Crystal; System; Method; Remark; Binding energy of F relative to interstitial F at 4.8 Å into the amorphous SiO2, positive for bound, E_F at the a-La2O3 midgap [eV]
V_O + F near the interface of a-La2O3 on a-SiO2; 0.5 Å into the amorphous La2O3 from interface 1; DFT-HSE06; "one site in one model; not checked against measurements"; 3.33